At the GGA-PBEsol level, SrLiSb (P-6m2) (remark: doubtful) shows a static k value of 19.2.